* Ni4CuAl3 [Pmmm]: vdW-DF-cx cell volume per atom 11.7 Å³ per atom
* Eu4MgIn3 [R-3m]: r²SCAN isotropic aggregate VS 1.696 km s⁻¹, elastic-constant Debye temperature TD 178.8 K